With SG4, we obtain for Ga at the Al position (Ga_Al) (site 4 of 5) in Ag2Cu5Al5 [P3m1] (20% Ga-doped) an average DOS within approximately ±0.4 eV of the Fermi level of 0.304 states/eV per atom. Calculations on CaRu2Ga3 [Cmcm] with r2SCAN yield an average DOS within approximately ±0.4 eV of the Fermi level of 0.533 states/eV per atom. With PBEsol, we obtain for Rb at the Ba position (Rb_Ba) in Ba2HfTaO6 [Fm-3m] (substituted fraction x = 1/8) an average DOS within approximately ±0.4 eV of the Fermi level of 0.162 states/eV per atom. Calculations on a neutral Co vacancy in Ti5Co [P63/mmc] (36-atom cell) with HSE06 (remark: doubtful: the average over energy may be far from the value at the Fermi level itself, and can even change the other way) yield an average DOS within approximately ±0.4 eV of the Fermi level of 0.869 states/eV per atom. With OFR2, we obtain for ordered Sn0.2Ge0.8 [I4_1/a] an average DOS within approximately ±0.4 eV of the Fermi level of 0.036 states/eV per atom. With MS1, we obtain for La4Co2Zn2Cd [P2/m] an average DOS within approximately ±0.4 eV of the Fermi level of 0.792 states/eV per atom. Calculations on BaAuAgGe2 [I-4m2] with HSE06 yield an average DOS within approximately ±0.4 eV of the Fermi level of 0.308 states/eV per atom. With HSE12, we obtain for ZrWO4 [I4_1/amd] an average DOS within approximately ±0.4 eV of the Fermi level of 0.101 states/eV per atom.